[PBEsol] GeSe2 (Fdd2), (010) surface, 15.7 Å film: E_surf = 0.28 J m⁻²
[vdW-DF-cx] ZrTiTa12 (R-3): volume = 17.9 Å3/atom
[revPBE+D3(BJ)] GaS (R-3m), sheet, 1 layer: electron affinity (EA) = 3.57 eV
[RPBE] Ag, (0001) film, about 7 Å thick (remark: doubtful): N(E) within ~0.2 eV of E_F = 0.301 states/eV per atom
[PBEsol] paratellurite (TeO₂), (101) slab, 8.1 Å thin film: average nearest-neighbour interatomic distance = 1.913 Å, slab thickness d between the centres of the outermost atoms = 6.871 Å, smallest interatomic separation = 1.874 Å
[SevenNet-0 (machine-learned potential)] RuNiCu₂Al₄ (Cmmm, orthorhombic): volume = 13.0 Å3/atom
[PBE+D3(BJ)] HfVS₄ (P2/m, monoclinic), 2D slab, thickness of 2 layers: N(E) within ~0.2 eV of E_F = 0.450 states/eV per atom, near-E_F spin polarization = 91.75 %, largest single-site spin moment (m_max) = 1.021 Bohr magnetons
[LDA] NbWO₄(010) surface (Cmmm, orthorhombic), 3.5 Å thin film: calculated energy gap = 0.00 eV
[PBEsol] CuAu-ordered GaAlN₂: calculated width of the largest electronic gap close to E_F = 2.775 eV, calculated E_LUMO − E_HOMO = 2.775 eV
[B3LYP] Cu2InGaO4 (P-3m1): calculated width of the largest electronic gap close to E_F = 2.379 eV, calculated E_LUMO − E_HOMO = 2.379 eV
[PBEsol] chalcopyrite CuGaSe₂ (I4̄2d, tetragonal), Mn on the Cu site (MnCu), doped at 1 in 8, biaxially strained by -1.6% in the (001) plane: energy of substitution = 1.06 eV
[r2SCAN] GeSiO₄(010) surface (P2₁/c, monoclinic), 8.7 Å thin film: calculated energy gap = 3.42 eV
[r²SCAN+D3(BJ)] Sb₄Se₃Te₃ (Cm, monoclinic), 2D slab, 1-layer-thick film (remark: doubtful): electron affinity (EA) = 4.48 eV
[r2SCAN] HfZr4Se10 (R-3m), neutral Se vacancy (site 5 of 5), 45-atom cell, from the pure elements (remark: doubtful: it includes the strain energy of another functional's geometry): E_f = -0.02 eV
[PBEsol] Nb₂W₅(001) surface (C2/m, monoclinic), 5.2 Å thin film: N(E) within ~0.2 eV of E_F = 1.089 states/eV per atom
[r2SCAN] HfSnS4 (Imma): calculated energy gap = 0.69 eV
[PBEsol] PbICl, sheet (remark: doubtful): electron affinity (EA) = 3.95 eV
[PBEsol] Ga₃AlP₂As₂(010) surface (Cm, monoclinic), 7.9 Å thin film: E_surf = 0.78 J m⁻²
[r²SCAN+rVV10] AlSb, slab cut parallel to the (110) plane, thickness ~13 Å, P replacing the outermost Sb atoms: IP = 5.14 eV
[PBEsol] Mg₂HgZnSe₄ (Cm, monoclinic): directionally averaged hole effective mass (harmonic mean) = 0.358 m_0, Voigt–Reuss–Hill shear modulus = 16.34 GPa, E_VRH = 44.35 GPa
[LDA] WMoC₂S₂(010) surface (Cm, monoclinic), 3.7 Å thin film: N(E) within ~0.2 eV of E_F = 0.545 states/eV per atom
[PBE] InAlSb2 (R3m), (11-20) surface, 11.4 Å film: electron affinity (EA) = 4.06 eV
[PBEsol] CoNi₂Al₃(100) surface (Cmmm, orthorhombic), 8.1 Å thin film: vacuum work function = 4.86 eV
[PBEsol] Li₃SbTe₄ (P4̄3m, cubic), P on the Te site (PTe), 1 out of 16: net spin magnetisation per cell = 1 Bohr magnetons, largest single-site spin moment (m_max) = 0.213 Bohr magnetons
[PBEsol+D3(BJ)] SnGeO4 (Pc) (remark: doubtful: it includes the strain energy of another functional's geometry): formation enthalpy = -1.50 eV atom⁻¹
[r2SCAN] Sc₂O₃(0001) surface (P3̄m1, trigonal), 11.1 Å thin film: IP = 7.30 eV
[LDA] MoW₂Te₆, 2D slab: electron affinity (EA) = 3.81 eV
[r2SCAN] H₄AsF (P6₃mc, hexagonal), Se on the F site (SeF), 1 out of 6: net spin magnetisation per cell = 1 Bohr magnetons, largest single-site spin moment (m_max) = 0.535 Bohr magnetons
[r2SCAN] AlCu, slab cut parallel to the (100) plane, thickness ~11 Å, Ti replacing the outermost Al atoms: calculated energy gap = 0.00 eV
[r2SCAN] Sn₃SSe₅, Bi on the Se site (BiSe) (site 4 of 5) in a sheet, 1 out of 15 (remark: doubtful): vacuum work function = 5.53 eV
[PBE] β-Sn₃N₄(0001) surface, 8.7 Å thin film: vacuum work function = 5.72 eV
[LDA] Ni2P (P-62m), (10-10) surface, 20.1 Å film: N(E) within ~0.2 eV of E_F = 0.594 states/eV per atom